Calculated properties

formula	space group	case	theory	result
Mg2P2Se6	R-3	N on Se's site	r2SCAN+rVV10 with HSE06 band edges	unpaired-electron count n_unp at a net charge of 0 1; unpaired-electron count n_unp at a net charge of -1 0.00
KTlO	C2/m	(001) surface, ending in K over O	r²SCAN	outward relaxation of surface K atoms relative to the slab center -0.20 Å